Simulation summary

Crystal  Space group  Functional  Result  measured
orthorhombic BaAlH5  Pna21  DFT (r2SCAN)  mass density 3.43 g/cc; E_hull (compound itself excluded from the hull) -42 meV/atom; cohesion energy 2.91 eV atom⁻¹  -
BaSn2P2  R-3m  r2SCAN+rVV10  mass density 5.29 g/cc; E_hull (compound itself excluded from the hull) 5 meV/atom; cohesion energy 3.85 eV atom⁻¹  -
orthorhombic TiW12Mo11O48  Cmmm  r2SCAN+U  mass density 8.01 g/cc; E_hull (compound itself excluded from the hull) 4 meV/atom  -
MnFeGa  P63/mmc  DFT (r2SCAN)  mass density 7.49 g/cc; E_hull (compound itself excluded from the hull) 71 meV/atom; cohesion energy 3.67 eV atom⁻¹; electronic density of states at the Fermi level N(E_F) 0.22 per eV per atom  -
CeB4  P4/mbm  r2SCAN+rVV10  mass density 5.83 g/cc; E_hull (compound itself excluded from the hull) -94 meV/atom; cohesion energy 6.58 eV atom⁻¹; electronic density of states at the Fermi level N(E_F) 0.56 per eV per atom  density = 5.74 g/cm³ (tetragonal, pycnometry)
orthorhombic La2AuIn3  Pmm2  r2SCAN+rVV10  mass density 8.45 g/cc; E_hull (compound itself excluded from the hull) 29 meV/atom; cohesion energy 4.11 eV atom⁻¹; electronic density of states at the Fermi level N(E_F) 0.63 per eV per atom  -
orthorhombic Rb2AgTaS4  Fddd  r2SCAN+rVV10  mass density 4.21 g/cc; E_hull (compound itself excluded from the hull) -10 meV/atom; cohesion energy 4.39 eV atom⁻¹  -
orthorhombic Cu2ZnIn2S5  C2221  DFT (r2SCAN)  mass density 4.63 g/cc; E_hull (compound itself excluded from the hull) 3 meV/atom; cohesion energy 3.59 eV atom⁻¹  -
TmPt  Pnma  DFT (r2SCAN)  mass density 14.44 g/cc; E_hull (compound itself excluded from the hull) -90 meV/atom; electronic density of states at the Fermi level N(E_F) 0.51 per eV per atom  -
hexagonal LuPt2B  P6222  DFT (r2SCAN)  mass density 15.17 g/cc; E_hull (compound itself excluded from the hull) -77 meV/atom; cohesion energy 6.55 eV atom⁻¹; electronic density of states at the Fermi level N(E_F) 0.19 per eV per atom  -
tetragonal LaSc4Au5  P4/mmm  r2SCAN+rVV10  mass density 10.66 g/cc; E_hull (compound itself excluded from the hull) 15 meV/atom; cohesion energy 4.85 eV atom⁻¹; electronic density of states at the Fermi level N(E_F) 0.59 per eV per atom  -
hexagonal LaNi4B  P6/mmm  r2SCAN+rVV10  mass density 8.36 g/cc; E_hull (compound itself excluded from the hull) -8 meV/atom; cohesion energy 5.41 eV atom⁻¹; electronic density of states at the Fermi level N(E_F) 0.41 per eV per atom  -
monoclinic Ga2Si2O7  P21/c  DFT (r2SCAN)  mass density 4.23 g/cc; E_hull (compound itself excluded from the hull) 32 meV/atom; cohesion energy 5.70 eV atom⁻¹  -
tetragonal CaNi4Ga8  I4/mmm  DFT (r2SCAN)  mass density 7.48 g/cc; E_hull (compound itself excluded from the hull) 74 meV/atom; cohesion energy 3.72 eV atom⁻¹; electronic density of states at the Fermi level N(E_F) 0.31 per eV per atom  -
orthorhombic Ca6Ir2In  Immm  DFT (r2SCAN)  mass density 4.83 g/cc; E_hull (compound itself excluded from the hull) 23 meV/atom; cohesion energy 3.63 eV atom⁻¹  -
columbite manganese niobate  -  DFT (r2SCAN)  mass density 5.32 g/cc; E_hull (compound itself excluded from the hull) -58 meV/atom; cohesion energy 6.44 eV atom⁻¹  density = 5.28 g/cm³ (manganocolumbite)
monoclinic Ba2SnSb3  Pm  r2SCAN+rVV10  mass density 5.97 g/cc; E_hull (compound itself excluded from the hull) 68 meV/atom; cohesion energy 3.53 eV atom⁻¹; electronic density of states at the Fermi level N(E_F) 0.40 per eV per atom  -
hexagonal DyMn6Ge6  P6/mmm  DFT (r2SCAN)  mass density 8.15 g/cc; E_hull (compound itself excluded from the hull) 30 meV/atom; electronic density of states at the Fermi level N(E_F) 0.25 per eV per atom  -
cubic NbO (niobium monoxide)  Pm-3m  DFT (r2SCAN)  mass density 7.23 g/cc; cohesion energy 6.85 eV atom⁻¹; electronic density of states at the Fermi level N(E_F) 0.346 per eV per atom  density = 7.3 g/cm³ (cubic, theoretical density), cohesive energy = 7.3 eV per atom (heat of atomization of crystalline solid)
monoclinic Sr4PI5  C2/m  r2SCAN+rVV10  mass density 4.19 g/cc; E_hull (compound itself excluded from the hull) 13 meV/atom; cohesion energy 3.70 eV atom⁻¹  -
orthorhombic BaSm2CoO5  Immm  r2SCAN+U  mass density 7.33 g/cc; E_hull (compound itself excluded from the hull) -31 meV/atom  -
triclinic Y11PtF36  P1  DFT (r2SCAN)  mass density 5.56 g/cc; E_hull (compound itself excluded from the hull) 69 meV/atom; cohesion energy 5.88 eV atom⁻¹  -
α-cobalt metavanadate  -  r2SCAN+rVV10  mass density 4.42 g/cc; E_hull (compound itself excluded from the hull) 8 meV/atom; cohesion energy 5.83 eV atom⁻¹  -
tetragonal K2PdF5  P4/mmm  r2SCAN+rVV10  mass density 3.40 g/cc; E_hull (compound itself excluded from the hull) 37 meV/atom; cohesion energy 3.69 eV atom⁻¹  -
tetragonal La11CeAu12Bi16  P-4  HSEsol  mass density 11.42 g/cc; E_hull (compound itself excluded from the hull) -4 meV/atom  -
monoclinic Li2ZnSnSe4  Pc  r2SCAN+rVV10  mass density 4.37 g/cc; E_hull (compound itself excluded from the hull) -15 meV/atom; cohesion energy 3.33 eV atom⁻¹  density = 4.362 g/cm³ (monoclinic, calculated from X-ray cell)
Pb2MgWO6  Fm-3m  DFT (r2SCAN)  mass density 9.42 g/cc; E_hull (compound itself excluded from the hull) 16 meV/atom; cohesion energy 5.32 eV atom⁻¹  Pb2MgWO6 (C2221): density = 9190 kg/m³
orthorhombic CaPdIn  Pnma  DFT (r2SCAN)  mass density 6.39 g/cc; E_hull (compound itself excluded from the hull) -26 meV/atom; cohesion energy 3.63 eV atom⁻¹; electronic density of states at the Fermi level N(E_F) 0.44 per eV per atom  -
Cu8V7MoO32  P1  r2SCAN+U+rVV10  mass density 4.74 g/cc; E_hull (compound itself excluded from the hull) 125 meV/atom  -
trigonal LiScTe2  P-3m1  r2SCAN+rVV10  mass density 4.99 g/cc; E_hull (compound itself excluded from the hull) -52 meV/atom; cohesion energy 4.11 eV atom⁻¹  -
tetragonal Sr2Sb  I4/mmm  r2SCAN+rVV10  mass density 4.42 g/cc; cohesion energy 3.27 eV atom⁻¹; electronic density of states at the Fermi level N(E_F) 0.275 per eV per atom  -
Ca2PdIn3  Cm  DFT (r2SCAN)  mass density 5.85 g/cc; E_hull (compound itself excluded from the hull) 31 meV/atom; cohesion energy 3.23 eV atom⁻¹; electronic density of states at the Fermi level N(E_F) 0.34 per eV per atom  -